When Al5InP2As4 [P3m1] (uniaxially strained by +2% along [1-100], zero transverse strain) is calculated with DD-r²SCANH, the calculated bandgap energy is 1.60 eV. We ran HISS on a nanosheet of ordered Hf0.75Ti0.25S2 (keeping the Hf3TiSe8 lattice) and found that its calculated bandgap energy is 2.27 eV.